Computed values

B3LYP predicts that monoclinic Zr₂TiGeO₈ (Cm) (P = 15 GPa) has a calculated E_g^dir of 5.552 eV. PBEsol gives cubic K₂AgSbCl₆ (Fm3̄m) (P = 1 GPa) a calculated E_g^dir of 2.221 eV. HSE06@PBE predicts that tetragonal yttrium indium nitride YInN₂ (I4₁/amd) has a calculated E_g^dir of 2.448 eV. r²SCAN+rVV10 predicts that AsPTe3 (C2/m) has a calculated E_g^dir of 0.625 eV. GW (G0W0 from PBE) predicts that trigonal ZnSiN₂ (P3m1) ((0001)-plane biaxial strain: +2.25%) has a calculated E_g^dir of 1.221 eV. MS2 predicts that tetragonal potassium magnesium arsenide KMgAs (P4/nmm) ((100)-plane biaxial strain: -3%) has a calculated E_g^dir of 1.799 eV. optB88-vdW predicts that orthorhombic ordered Mo₀.₇₅W₀.₂₅S₂ (Imm2) (uniaxial [100] strain of +1.5%) has a calculated E_g^dir of 1.460 eV. PBE0@PBE gives monoclinic ordered W₀.₅Mo₀.₅O₃ (Pm) ((001)-plane biaxial strain: -1%) a calculated E_g^dir of 4.391 eV.